DFT results

crystal & space group & case & method & result \\
\hline
Ti₄C₃N & No. 166 & (0001)-plane biaxial strain: -1% & DFT-PBE & atomic volume 9.9 Å³ per atom \\
PbSiCSn & No. 156 & - & DFT-r2SCAN & DOS within ~0.4 eV of E_F 0.308 states/eV per atom \\
Hg2Ca2AsSb & P4mm & - & DFT-PBEsol & DOS within ~0.2 eV of E_F 0.138 states/eV per atom \\
Zn₃Mg₄O₇ & No. 160 & at 8 GPa & DFT-PBE & orientationally averaged effective hole mass (harmonic average) 1.216 mₑ \\
Ni₁₀ZrBa & No. 191 & (0001)-plane biaxial strain: +2% & AM05 & magnetic moment 0.27 μB/atom \\
TiHfSi & P63/mmc & +1.2% biaxial strain in the (0001) plane & DFT-PBEsol & strain perpendicular to the (0001) plane -0.750 % \\
In₄PAs₃ & No. 25 & - & LAK & computed smallest direct gap 0.526 eV \\
SrSeO₃ & No. 11 & - & r²SCAN+rVV10 & bulk modulus 63 GPa \\
AlTlH₄ & No. 140 & (001)-plane biaxial strain: +3% & DFT-PBE & atomic volume 12.6 Å³ per atom \\
Mg6SSe4Te & P3m1 & - & DFT-PBE & atomic volume 27.4 Å³ per atom \\
HfCuNaN₂ & No. 115 & - & PET-MAD-S 1.6 (machine-learned potential) & lowest ω_opt(Γ) (< 0 if imaginary) 76.72 1/cm \\
antifluorite Rb2Se & Fm-3m & - & HSE06@PBE & computed smallest direct gap 2.950 eV \\
Ru₂NF₂Cl & No. 47 & - & rSCAN & DOS within ~0.2 eV of E_F 0.331 states/eV per atom \\
Al₃LuO₆ & No. 146 & - & DFT-r2SCAN & lowest ω_opt(Γ) (< 0 if imaginary) 157.0 1/cm \\
AgLiF₂ & No. 166 & - & DFT-PBE & computed smallest direct gap 2.069 eV \\
AgSc₂GeN₄ & No. 187 & +2.25% shear, axes [0001] and [112̄0] & DFT-r2SCAN & computed band-gap energy 0.00 eV \\